Computed values

## Fe₃PdC (Pm-3m, No. 221)
HISS results
calculated band gap: 0.00 eV

## Al2O3 (Pbcn)
r²SCAN results
mean electronic relative permittivity: 3.184
long-wavelength refractive index (mean over directions): 1.784
measured: Al2O3 (R-3c): electronic permittivity 3.1 (single crystal, 300 K); Al2O3 (sapphire, R-3c): refractive index 1.769 (at 589.3 nm, 293 K)

## gallium arsenide, +3.6% uniaxial strain along [111]
SG4 results
lowest optical phonon at the zone centre (negative if imaginary): 248.4 cm⁻¹

## La₂PtAu (P4/mmm, No. 123)
PBEsol results
remark: without LO-TO splitting
highest zone-center phonon: 130 cm-1